With r²SCAN+U+rVV10, we obtain for PbTiO2 in P2/c a net spin moment of 0.01 μB per atom. Calculations on Sb2Po2Se in Pnma with r²SCAN+D4 yield a net spin moment of 0.00 μB per atom. Calculations on magnesium cyanamide in Pnma with r²SCAN+rVV10 yield a net spin moment of 0.00 μB per atom. With r²SCAN+rVV10, we obtain for NbFeNiAs in Pnma a net spin moment of 0.00 μB per atom. With r²SCAN+rVV10, we obtain for Ga3S7 in P21 a net spin moment of 0.00 μB per atom. With DFT-r2SCAN, we obtain for CuGe2O5 in Pnnm a net spin moment of 0.00 μB per atom. Calculations on SnIr2O6 in Pmma with r²SCAN+rVV10 (remark: the magnetic order is undecided) yield a net spin moment of 0.00 μB per atom. With r²SCAN+rVV10, we obtain for CrSn3P4 in P-3 a net spin moment of 0.34 μB per atom. Calculations on Zn4CO in P21 with DFT-r2SCAN yield a net spin moment of 0.00 μB per atom. With r²SCAN+rVV10, we obtain for BiCuInSe4 in C2/m a net spin moment of 0.00 μB per atom. With DFT-r2SCAN, we obtain for Y2BeSi2 in Amm2 a net spin moment of 0.04 μB per atom. With DFT-r2SCAN, we obtain for CsAsO3 in Pbcm a net spin moment of 0.00 μB per atom. Calculations on AlGe4 in R-3m with DFT-r2SCAN yield a net spin moment of 0.00 μB per atom. With DFT-r2SCAN, we obtain for YAuF6 in P4/ncc a net spin moment of 0.00 μB per atom. Calculations on Cu3WO5 in Pma2 with r²SCAN+U yield a net spin moment of 0.00 μB per atom. Calculations on Mo2SiO6 in Pnma with DFT-r2SCAN yield a net spin moment of 0.00 μB per atom. With r²SCAN+rVV10, we obtain for SnMo3SiN5 in P-62m a net spin moment of 0.00 μB per atom. With DFT-r2SCAN, we obtain for Ru3Au5 in P-3m1 a net spin moment of 0.00 μB per atom. Calculations on Ti6Mo2Fe11 in P-6m2 with DFT-r2SCAN yield a net spin moment of 0.95 μB per atom. With DFT-r2SCAN, we obtain for Li3Mg2Hf2O6N in C2/m a net spin moment of 0.00 μB per atom. Calculations on Sc6MnNi in Pnma with DFT-r2SCAN yield a net spin moment of 0.00 μB per atom. Calculations on Sr5C2Te in Cm with DFT-r2SCAN yield a net spin moment of 0.07 μB per atom. Calculations on BaZrWN4 in P1 with DFT-r2SCAN yield a net spin moment of 0.00 μB per atom. With r²SCAN+rVV10, we obtain for IrWSe5 in P-1 (remark: the magnetic order is undecided) a net spin moment of 0.02 μB per atom. Calculations on LaAlSi in I41md with DFT-r2SCAN yield a net spin moment of 0.00 μB per atom. Calculations on TiV2S7 in P-1 with r²SCAN+rVV10 (remark: the magnetic order is undecided) yield a net spin moment of 0.10 μB per atom. Calculations on Cs4(CN)Br3 in Aem2 with DFT-r2SCAN yield a net spin moment of 0.00 μB per atom. With DFT-r2SCAN, we obtain for Zr3Pd4B3 in P321 a net spin moment of 0.00 μB per atom. Calculations on Li8Mn3Si4O15 in Cm with r²SCAN+U yield a net spin moment of 0.00 μB per atom. Calculations on Zr2W3B3 in P-3m1 with DFT-r2SCAN yield a net spin moment of 0.00 μB per atom. With r²SCAN+rVV10, we obtain for wurtzite AlSb in P63mc a net spin moment of 0.00 μB per atom. With r²SCAN+rVV10, we obtain for PdGa2O5 in C2/m a net spin moment of 0.00 μB per atom.